Q: What does DFT-r2SCAN give for Ba2TlVO6 [R-3] (remark: doubtful: the cell is unstable against strain in DFT)?
A: The C$_{44}$ is 68.87 GPa, the ν$_{VRH}$ is 0.294, the longitudinal sound velocity v$_{l}$ (polycrystalline) is 5.647 km s⁻¹, the transverse acoustic velocity v$_{T}$ in polycrystalline form is 3.051 km s⁻¹ and the Debye temperature from elastic wave velocities is 421.0 K.